Simulation summary

reaction Ru(chd)(CO)* → Ru(chd)* + CO* on Ru(10-11), chd: 1,3-cyclohexadiene by r2SCAN+rVV10//rev-vdW-DF2 (remark: the same calculation in rev-vdW-DF2 missed its lab check; an adsorbate's ring lies on the surface, and has nearly left its metal; the barrier may be far too high, as the path may not begin at the reactant's lowest pose) → forward barrier Ea,fwd, referenced to the adsorbed reactant 0.60 eV
the reaction MoO2(acac)2* → MoO(acac)2* + O* on Mo(321) precovered with 5.4 CO per nm², 1.67 nm² cell, acac: acetylacetonate by optB88-vdW//rev-vdW-DF2 (remark: the same calculation in rev-vdW-DF2 missed its lab check on clean surfaces' barriers; the surface itself rearranges; the layer rearranges into a higher form than its reference, and a lower one may exist) → forward barrier Ea,fwd, referenced to the adsorbed reactant 0.46 eV, transition-state energy relative to the gas-phase reactant -4.58 eV